Simulation summary

Crystal & Case & Functional & Remark & Result \\
\hline
amorphous In-Ga mixed oxide with a molar In-to-Ga ratio of 2:1 & O atom (bonded to 2 In and 1 Ga; 2.72 Å from the defect) at an O vacancy holding one H (charge -1; as H on metal; the missing O was bonded to 2 In and 2 Ga; nearest metals In at 1.9 Å, Ga at 1.9 Å, Ga at 2.1 Å, In at 2.6 Å and Ga at 3.5 Å) & r²SCAN & such values missed their lab check; a learned potential made the glass; metals trap two of the electrons, and in HSE06 such forms are almost never as stable as charge +1 & ¹⁷O quadrupolar coupling constant C_Q 5.49 MHz; EFG asymmetry parameter η 0.31 \\
amorphous phase of In-Ga-Zn-O with 10:1:1 cation stoichiometry & O atom (neighbours In at 2.05 Å (which has 5 O), In at 2.09 Å (5 O), In at 2.18 Å (5 O); 2.56 Å from the defect) at an O vacancy holding one H (charge +1; as H on metal; the missing O was bonded to 3 In and 1 Ga; nearest metals Ga at 1.8 Å, In at 2.2 Å, In at 2.5 Å, In at 2.8 Å and In at 3.6 Å) & LAK on r2SCAN geometries & such values missed their lab check; a learned potential made the glass; the structure isn't a minimum in HSE06 & ¹⁷O quadrupolar coupling constant C_Q 5.22 MHz; EFG asymmetry parameter η 0.84 \\
InGaZnO₄ quenched into the amorphous state at 3 K ps⁻¹ & O atom (bonded to 2 In and 2 Ga; 2.77 Å from the defect) at interstitial H (charge -1; as a hydroxyl; nearest metals Zn at 2.5 Å, In at 2.6 Å, In at 2.7 Å, In at 2.7 Å and In at 2.7 Å) & LAK on r2SCAN geometries & such values missed their lab check; a learned potential made the glass; metals trap two of the electrons, and in HSE06 such forms are almost never as stable as charge +1; includes a lasting rearrangement of the glass & ¹⁷O quadrupolar coupling constant C_Q -1.60 MHz \\
amorphous Ga-Zn oxide (Ga:Zn = 1:1) & O atom (bonded to 2 Ga and 1 Zn; 3.35 Å from the defect) at an O vacancy (charge +2; the missing O was bonded to 1 Ga and 2 Zn; nearest metals Zn at 2.5 Å, Zn at 2.5 Å, Ga at 2.8 Å, Ga at 3.1 Å and Ga at 3.4 Å) & HSE06 on r2SCAN geometries & such values missed their lab check; a learned potential made the glass; includes a lasting rearrangement of the glass & ¹⁷O quadrupolar coupling constant C_Q 3.81 MHz \\